DFT results

We ran r²SCAN on tungsten atom replacing ruthenium at the Σ3 [11̄0](112) symmetric tilt grain boundary in RuAl of CsCl type (on a Ru site at a distance of 1.3 Å from the grain boundary plane, 1 solute atom per 0.87 nm² of boundary) (remark: not checked against measurements; the host has moments that may be an artifact) and found that its segregation energy from substitutional solution in the RuAl bulk (negative when the solute is bound) is -0.70 eV.